First-principles data

α-Al2O3 (R-3c), C on O's site next to C on O's site, charge +1, spin 1/2, about C1 symmetry, nucleus: Al with 5 O at 1.84 to 2.02 Å and 1 C at 2.10 Å, 3.0 Å from the atom with the most spin
functional: DD-PBE0 on HSE06 geometries
aluminum-27 nuclear quadrupole coupling eQV_zz/h: -3.37 MHz
local spin population from Voronoi analysis: 0.068 electrons

wurtzite AlN (P6$_3$mc), Mg$_\text{Al}$-Zr$_\text{Al}$, charge -1, spin 1/2, about Cs symmetry, nucleus: Al with 4 N at 1.87 to 1.88 Å, 2.96 Å from the atom with the most spin, mean of 2 alike
functional: DD-PBE0 on HSE06 geometries
aluminum-27 nuclear quadrupole coupling eQV_zz/h: 2.88 MHz
local spin population from Voronoi analysis: 0.018 electrons